DFT results

DFT-HSE06 gives a defect pair of substitutional In and substitutional Al in germanium (Ge) a charge-state transition level (0/-) referenced to the VBM of 0.11 eV, a charge-state transition level (0/-) under the CBM of 0.64 eV, a charge-state transition level (-/2-) referenced to the VBM of 0.41 eV and a charge-state transition level (-/2-) under the CBM of 0.34 eV. r2SCAN+rVV10 predicts that CsAgOsBr6 (space group #149) has an average QTAIM charge of Cs of 0.87 e, an average QTAIM charge of Ag of 0.54 e, an average QTAIM charge of Os of 1.15 e and an average QTAIM charge of Br of -0.43 e. r2SCAN + spin-orbit coupling predicts that holes in YIrGe2 (space group Immm) (remark: The undoped crystal's own electrons and holes change the coefficient by 10 μV/K or more up to 10²¹ per cm³ at 300 K, up to 10²¹ at 600 K and up to 10²¹ at 900 K, and the second set's often at heavier doping and lower temperature too. Those values, of which some even have their sign reversed, hang on the overlap, and on giving electrons and holes the same relaxation time. HSE06 gives these bands no gap) has a Seebeck coefficient at 600 K and a carrier concentration of 1e+18 cm⁻³ of -9 μV K⁻¹, a Seebeck coefficient at 600 K and a carrier concentration of 1e+19 cm⁻³ of -9 μV K⁻¹ and a Seebeck coefficient at 600 K and a carrier concentration of 1e+20 cm⁻³ of -9 μV K⁻¹. r2SCAN + spin-orbit coupling gives mobile electrons in Bi3AsTe6 (space group #160) (remark: The undoped crystal's own electrons and holes change the coefficient by 10 μV/K or more up to 10¹⁹ per cm³ at 300 K, up to 10¹⁹ at 600 K and up to 10²⁰ at 900 K, and the second set's often at heavier doping and lower temperature too. Those values, of which some even have their sign reversed, hang on the gap, and on giving electrons and holes the same relaxation time. r2SCAN usually makes a gap too narrow. HSE06 gives these bands a gap of 0.07 eV) a Seebeck coefficient at 600 K and a carrier concentration of 1e+18 cm⁻³ of 1 μV K⁻¹ and a Seebeck coefficient at 600 K and a carrier concentration of 1e+19 cm⁻³ of -47 μV K⁻¹. DFT-r2SCAN gives La2CoSi2 (space group C2/m) an average QTAIM charge of La of 1.23 e, an average QTAIM charge of Co of -0.54 e and an average QTAIM charge of Si of -0.96 e. DFT-r2SCAN gives CrV2O6 (space group #136) a spin wave stiffness parameter Dsw of 313 meV Å² and an exchange stiffness constant of 5.7 pJ/m. DFT-r2SCAN gives PdPtCuAl (space group Pmmm) an electric field gradient Vzz at Pt of -18.4 ×10²¹ V/m² and an electric field gradient asymmetry η at the platinum nucleus of 0.64. r2SCAN with HSE06 band edges predicts that Li-site Ho in Li2(OH)I (space group #62) (remark: 4f levels left out) has a charge-state transition level (+/0) under the CBM of 0.96 eV and a charge-state transition level (0/-) under the CBM of 0.19 eV.